{"compound": "NaNi3O6", "space_group": "Cm", "method": "r²SCAN+U", "maximum local magnetic moment [μB]": 0.91, "saturation magnetisation μ_0M_s [T]": 0.10, "E(lowest non-FM order) − E(FM) [meV per magnetic atom]": 0.0}
{"compound": "Li2Ga2O(BO3)2", "space_group": "C2/c", "method": "DFT-HSE06", "magnetic moment per atom [μB/atom]": 0.00}
{"compound": "tetragonal Na3Mg3As2P", "space_group": "#129", "method": "DFT-r2SCAN", "D_calc [g/cm³]": 2.67, "energy relative to competing phases [meV/atom]": 1, "cohesive energy [eV/atom]": 2.73}
{"compound": "tetragonal Ba5Ge3", "space_group": "#140", "method": "DFT-r2SCAN", "magnetic moment per atom [μB/atom]": 0.00}